Calculated properties

With PET-OMat-S (machine-learned potential), we obtain for YPt2Ga2 intermetallic (I4/mmm, #139) an E_f of -0.87 eV/atom.